Computed values

Formula	Space group	Case	Method	Remark	Result
the reaction 5 MoCl5(g) + 37 SiHCl3(g) → Mo5Si3(s) + 34 SiCl4(g) + 37/2 H2(g)	-	-	rev-vdW-DF2	this method missed its lab check, putting depositions too far uphill	electronic reaction energy -18.12 eV; reaction free energy with each gas at 1 bar (200 °C) -20.82 eV; reaction free energy with each gas at 1 bar (300 °C) -21.22 eV; reaction free energy with each gas at 1 bar (400 °C) -21.64 eV
the reaction OCHC(C)CHO* → CHC(C)CHO* + O* on Ir(100)	-	-	rev-vdW-DF2	-	C-O distance in the transition state (breaking bond) 2.02 Å; magnitude of the transition state's imaginary frequency (rigid slab) 366 cm-1; net Bader charge on the adsorbate in the transition state -1.14 e; zero-point correction to the forward barrier -0.14 eV
single Ir atom adsorbed at the B step edge (triangular microfacet) of Hf(0001)	-	-	PBEsol	the adatom is metastable, as it's lower once it enters or rearranges the surface	distance to the nearest Hf atom (at the step's foot) 2.47 Å; magnitude of its Hirshfeld spin moment (at the step's foot) 0.00 μB
Al2SbAs	P-4m2, no. 115	substitutional Sn on the As site, chemically ordered alloy, elemental reservoirs (Δμi = 0 for all species)	HSE06	not checked against measurements	formation energy with Fermi level in mid gap 2.06 eV; most stable charge with Fermi level in mid gap -1 e; formation energy with Fermi level at valence band top (charge 0) 2.40 eV; formation energy with Fermi level at valence band top (charge -1) 2.73 eV
amorphous indium-gallium oxide (3:1 In:Ga)	-	In atom (bonded to 6 O; to 5 O without the defect; 3.88 Å from the defect) at interstitial H (charge -1; as H on metal; nearest metals In at 1.8 Å, In at 2.3 Å, Ga at 2.4 Å, Ga at 2.6 Å and Ga at 2.9 Å)	HSE06 on r2SCAN geometries	such values missed their lab check, which had only other elements; a learned potential made the glass; it may ionize in a larger cell; usually not the lowest form at this charge; the sign means little, as η is near 1	quadrupole coupling C_Q of ¹¹⁵In 197 MHz
bare Ti(0001) surface	-	ordered monolayer of the thiol C18H38S (R-SH → RS* + ½ H2, R = octadecyl), surface density 5.39 molecules per nm², 2 in each cell	r2SCAN+rVV10 on rev-vdW-DF2 geometries	not checked against measurements; r2SCAN+rVV10's magnetism here may be an artefact	work function of the uncoated surface 4.62 eV
gas-phase abstraction reaction of SnCl2 with SiCl3 to give SnCl and SiCl4	-	-	transition-state theory with Eckart tunneling on PW6B95-D3(BJ)//ωB97X-D3(BJ)	overstated, as the saddle lies below the reactants	log10 of the rate constant in cm³ molecule⁻¹ s⁻¹ (100 °C, high-pressure limit) -11.0; log10 of the rate constant in cm³ molecule⁻¹ s⁻¹ (200 °C, high-pressure limit) -11.9; log10 of the rate constant in cm³ molecule⁻¹ s⁻¹ (300 °C, high-pressure limit) -12.5; log10 of the rate constant in cm³ molecule⁻¹ s⁻¹ (400 °C, high-pressure limit) -12.8
single Bi atom adsorbed at the B step edge (triangular microfacet) of Au(111)	-	-	RPBE	the same calculation in r2SCAN+rVV10 missed its lab check on metal adatoms	adsorption energy at the step's foot, from the free atom (negative if bound) -2.672 eV
4H-SiC	P63mc	Si on C's site next to Ti on Si's site, 4H polytype, charge +3, spin 1/2, on the quasi-cubic site of C and the quasi-cubic site of Si, about Cs symmetry, nucleus: Ti with 2 Si at 2.25 to 2.29 Å and 4 C at 2.33 to 2.63 Å, part of the defect and with the most spin	r2SCAN on HSE06 geometries	not checked against measurements; the ground state is unsure	quadrupole coupling eQVzz/h of ⁴⁷Ti -70.3 MHz
cubic yttrium oxide	Ia-3, no. 206	substitutional Cu on the Y site, Y site with 6 O ligands, mean bond length 2.28 Å, net spin moment 1 μB when the charge is +1 and 2 μB when it is 0, metastable geometry at charge 0	DD-r2SCAN	such values missed their lab check	emission width at 0 K (electron capture at charge +1) 0.63 eV
reaction SiH3CH3* → CH3* + SiH3* on Si-terminated PtSi(011) (axes b < a < c) precovered with 17.7 Pt per nm²	-	lateral cell area: 1.58 nm²	harmonic transition-state theory on optB88-vdW//rev-vdW-DF2	the same calculation in rev-vdW-DF2 missed its lab check on clean surfaces' barriers; an adsorbed state may be short-lived; it may split as it lands; only an estimate, as no saddle converged	log10 of the forward rate constant in s⁻¹ (200 °C) 3.5; log10 of the forward rate constant in s⁻¹ (300 °C) 4.8; log10 of the forward rate constant in s⁻¹ (400 °C) 5.7
an As vacancy near the interface of HfO2 on Ga-terminated GaAs(001)	-	4.7 Å into the GaAs from interface 1, the upper cation-terminated (001) face of GaAs against HfO2, at a site bonded to 4 Ga	r²SCAN	one site in one model; shallow levels aren't counted; the defect moves or rebonds away from this site	stable charge with the Fermi level at the VBM of GaAs 1 e; stable charge with the Fermi level at the CBM of GaAs -3 e